Ti4ZrV3C4 (space group R3m); PBEsol; calculated band-gap energy 0.0 eV
Ag3NbS2Te2 (space group C2); LDA; calculated band-gap energy 0.2 eV
CsNa2Bi (space group Pmmn), at 1.5 GPa; HSE06; crystallographic density D_x 5.019 g cm⁻³; mean distance to the closest neighbouring atom 3.464 Å; minimum first-shell distance around Cs 3.466 Å; distance from Cs to its farthest first-shell neighbor 5.657 Å; volume strain ε_V -22.46 %
CuAuIn2S4 (space group I-4); PBEsol; enthalpy of formation -0.4 eV/atom